monoclinic TiTa2W8 (C2/m, no. 12) by r²SCAN+SOC => volume 16.2 Å³ per atom
K2PdCd2Cl8 (C2/m) by DFT (PBEsol) => volume 25.0 Å³ per atom
cubic Li2PtH6 (Fm-3m, no. 225) by DFT (PBEsol) => volume 8.0 Å³ per atom
Pb2SnBr6 (C2/m) by rVV10 => volume 35.1 Å³ per atom
tetragonal TiV (P4/nmm, no. 129) by DFT (PBEsol) => volume 14.8 Å³ per atom
BeZnS2 (I-42d) by PET-OMat-S+D3(BJ) (machine-learned potential) => volume 16.5 Å³ per atom
cubic Mg6NiO8 (Fm-3m, no. 225) by DFT (PBEsol) => volume 9.7 Å³ per atom
cubic Co6BSn2 (Fm-3m, no. 225) by MACE-MPA-0 (machine-learned potential) => volume 12.1 Å³ per atom